DFT results

Crystal	Symmetry	Method	Result	experimental value
ThCr2Si2-type Ni₂BaAs₂	-	r²SCAN	density 6.68 g/cm³; energy above competing phases -7 meV/atom; cohesive energy 4.16 eV/atom; states at Fermi level 0.70 per eV per atom	-
Ta₂Ti	P4₂/mnm, #136	r²SCAN	density 12.80 g/cm³; energy above competing phases 49 meV/atom; cohesive energy 6.82 eV/atom; states at Fermi level 1.06 per eV per atom	-
PtAg₂₄P₇Te₃₂	P1, #1	r²SCAN+rVV10	density 6.41 g/cm³; energy above competing phases 118 meV/atom; cohesive energy 2.89 eV/atom; states at Fermi level 0.21 per eV per atom	-
In₂Sr₂O₅	Pnma, #62	r²SCAN	density 5.73 g/cm³; energy above competing phases 46 meV/atom; cohesive energy 4.87 eV/atom	-
isoferroplatinum (Pt₃Fe)	-	PBEsol	density 18.62 g/cm³; energy above competing phases -26 meV/atom; states at Fermi level 0.85 per eV per atom	density 18.42 g/cm³ (isoferroplatinum, calculated from X-ray cell)
half-Heusler SnCoNb	-	r²SCAN	density 8.62 g/cm³; energy above competing phases -157 meV/atom; cohesive energy 5.11 eV/atom	density 8.51 g/cm³ (half-Heusler, polycrystal, 99.86% dense, spark plasma sintered, Archimedes)
SnCu₂Se₂S	Cmc2₁, #36	r²SCAN	density 5.44 g/cm³; energy above competing phases 41 meV/atom; cohesive energy 3.52 eV/atom	-
Cu₄Hf₃Si₂	P6̄2m, #189	r²SCAN	density 10.44 g/cm³; energy above competing phases -27 meV/atom; cohesive energy 5.42 eV/atom; states at Fermi level 0.33 per eV per atom	-